Calculated properties

MgY2O4 [Cmce]
functional: r2SCAN
E_form: -3.53 eV per atom